Simulation summary

formula	system	method	remark	result
reaction Ru(dmpd)2* → Ru(CH3C(CH)CHC(CH2)CH3)(dmpd)* + H* on Ru(0001) precovered with 10.1 H per nm²	1.59 nm² cell, dmpd: 2,4-dimethylpentadienyl	r2SCAN+rVV10//rev-vdW-DF2	the same calculation in rev-vdW-DF2 missed its lab check on clean surfaces' barriers; the barrier may be too high, as the path starts above the reactants' lowest state; the search may have missed a lower arrangement of the layer; only an estimate, as no saddle converged	activation barrier from the adsorbed reactant 0.41 eV
reaction MoH2Cp2* → MoH2(cyclo[CCHCHCHCH])(Cp)* + H* on Mo(321)	-	r2SCAN+rVV10//rev-vdW-DF2	the same calculation in rev-vdW-DF2 missed its lab check; it probably has a faster way to split	activation barrier from the adsorbed reactant 0.44 eV; energy of the transition state relative to the gas-phase reactant -4.63 eV
the reaction H2O* → OH* + H* on Si-terminated CoSi2(111) precovered with 10.8 O per nm²	1.12 nm² cell	rev-vdW-DF2	this method missed its lab check on clean surfaces' barriers; the surface itself rearranges; the layer rearranges into a lower form than its reference; the layer has a lower arrangement that the search missed; the barrier may be too high, as the path starts above the reactants' lowest state; counts from the reactant's rearranged layer; the top may be too high, as its layer is in a higher form than the reactant's; may include a further rebuilding of the surface	activation barrier from the adsorbed reactant 1.64 eV
reaction W((CH3)3CN)2(CH3NCH2)(N(CH3)2)* → W((CH3)3CN)2(N(CH3)2)* + CH3NCH2* on Si-terminated tetragonal WSi2(112)	-	r2SCAN+rVV10//rev-vdW-DF2	the same calculation in rev-vdW-DF2 missed its lab check; the barrier may be too low, as DFT didn't follow the whole path	activation barrier from the adsorbed reactant 0.54 eV
reaction Rh(cod)(Cp)* → Rh(Cp)* + cod* on Rh(111) precovered with 3.8 NH per nm²	1.57 nm² cell, cod: 1,5-cyclooctadiene	RPBE//rev-vdW-DF2	DFT didn't follow the whole path; the reactant is unbound in this method, so this means little	activation barrier from the adsorbed reactant 2.71 eV
dissociation of adsorbed SiH3CH3 into adsorbed SiH2CH3 and adsorbed H on the Si-terminated (021) surface of C49-TiSi2 (indexed with a < c < b)	-	r2SCAN+rVV10//rev-vdW-DF2	the same calculation in rev-vdW-DF2 missed its lab check; DFT didn't follow the whole path; the top lies below the separated reactants or products	activation barrier from the adsorbed reactant -0.04 eV; energy of the transition state relative to the gas-phase reactant -0.37 eV
CHCHC* → C2H2* + C* step on the Al-terminated (001) facet of θ-CuAl2	-	optB88-vdW//rev-vdW-DF2	the same calculation in rev-vdW-DF2 missed its lab check	activation barrier from the adsorbed reactant 1.17 eV
reaction Ir(cyclo[CH2CH2CHCHCH2CHCHCH])(EtCp)* → Ir(EtCp)* + cyclo[CH2CH2CHCHCH2CHCHCH]* on Al/Ir-terminated IrAl(110)	-	r2SCAN+rVV10//rev-vdW-DF2	the same calculation in rev-vdW-DF2 missed its lab check	activation barrier from the adsorbed reactant 0.85 eV
the reaction Ti(N(CH3)2)3(NH3)(Cp)* → Ti(N(CH3)2)3(Cp)* + NH3* on N/Ti-terminated TiN(100)	-	r2SCAN+rVV10//rev-vdW-DF2	the same calculation in rev-vdW-DF2 missed its lab check; only an estimate, as no saddle converged; the top lies below the separated reactants or products	activation barrier from the adsorbed reactant 0.26 eV
BBB* dissociation to B2* + B* on the NiSi(111) surface exposing both Ni and Si	-	rev-vdW-DF2	this method missed its lab check; the surface itself rearranges; the saddle has no imaginary mode on a rigid slab; the barrier may be too low, as DFT didn't follow the whole path	activation barrier from the adsorbed reactant 0.80 eV
RuO3* → RuO2* + O* on the Al-terminated RuAl(100) surface	-	optB88-vdW//rev-vdW-DF2	the same calculation in rev-vdW-DF2 missed its lab check	activation barrier from the adsorbed reactant 0.31 eV; energy of the transition state relative to the gas-phase reactant -6.48 eV
CH3C(CH2)CH3* dissociation to CH3C(CH2)CH2* + H* on the Al3Sc(111) surface exposing both Al and Sc	-	optB88-vdW//rev-vdW-DF2	the same calculation in rev-vdW-DF2 missed its lab check	activation barrier from the adsorbed reactant 0.58 eV; energy of the transition state relative to the gas-phase reactant -0.11 eV
decomposition of surface-bound CHC to surface-bound C2 and hydrogen adatom on Pt(111)	-	r2SCAN+rVV10//rev-vdW-DF2	the same calculation in rev-vdW-DF2 missed its lab check	activation barrier from the adsorbed reactant 1.51 eV
formation of MoO2(NH3)* and H* from MoO(NH3)(OH)* on the Mo/N-terminated β-Mo2N(001) slab	-	rev-vdW-DF2	this method missed its lab check	activation barrier from the adsorbed reactant 0.76 eV
the reaction CH2OH* → CH2* + OH* on Si-terminated Mo5Si3(110)	-	r2SCAN+rVV10//rev-vdW-DF2	the same calculation in rev-vdW-DF2 missed its lab check	activation barrier from the adsorbed reactant 0.44 eV
decomposition of surface-bound AlBr3 to surface-bound AlBr2 and bromine adatom on W(110)	-	r2SCAN+rVV10//rev-vdW-DF2	the same calculation in rev-vdW-DF2 missed its lab check; a pose with a barely broken bond is lower	activation barrier from the adsorbed reactant 0.01 eV
decomposition of surface-bound HCOOH to surface-bound CHOH and oxygen adatom on Ir(211)	-	r2SCAN+rVV10//rev-vdW-DF2	the same calculation in rev-vdW-DF2 missed its lab check	activation barrier from the adsorbed reactant 0.68 eV; energy of the transition state relative to the gas-phase reactant -0.67 eV
TaBr2* → TaBr* + Br* on the Al-terminated Al3Ta(110) surface	-	RPBE//rev-vdW-DF2	-	activation barrier from the adsorbed reactant 0.60 eV
TaN(10-11) surface reaction CH3F* → CH3* + F* (ε phase, N-terminated slab)	-	RPBE//rev-vdW-DF2	a structure isn't fully relaxed	activation barrier from the adsorbed reactant 0.32 eV; energy of the transition state relative to the gas-phase reactant 0.02 eV
B–O bond scission of BO* to B* + O* over the Al/Rh termination of RhAl(110)	-	rev-vdW-DF2	this method missed its lab check	activation barrier from the adsorbed reactant 1.82 eV
H–O bond cleavage in adsorbed OH on Co(0001), leaving H* and O*	-	RPBE//rev-vdW-DF2	-	activation barrier from the adsorbed reactant 1.03 eV
reaction SiO* → O* + Si* on Ru/Si-terminated CsCl-type RuSi(110)	-	optB88-vdW//rev-vdW-DF2	the same calculation in rev-vdW-DF2 missed its lab check; a pose that displaces a surface atom is lower	activation barrier from the adsorbed reactant 0.82 eV
C2H2* → CHC* + H* on the Si-terminated NiSi2(111) surface	-	rev-vdW-DF2	this method missed its lab check	activation barrier from the adsorbed reactant 1.55 eV; energy of the transition state relative to the gas-phase reactant -0.36 eV
reaction Hf(N(CH3)2)(Cp)* → Hf(Cp)* + N(CH3)2* on Si-terminated HfSi(210) (axes b < c < a)	-	optB88-vdW//rev-vdW-DF2	the same calculation in rev-vdW-DF2 missed its lab check	activation barrier from the adsorbed reactant 1.61 eV